First-principles data

* single layer of SnS-type SnTe, -2% strain in the ZZ direction, AC lattice constant fixed, relaxed from a polar geometry: r2SCAN (remark: not checked against measurements) lattice parameter in the armchair direction 4.689 Å, lattice parameter (zigzag) 4.415 Å, thickness between the outermost atomic planes 3.03 Å, polar cation displacement along the armchair direction 0.264 Å, 2D polarization (in-plane) 270 pC/m, mean effective charge of a metal cation over its polar off-centre shift 6.6 e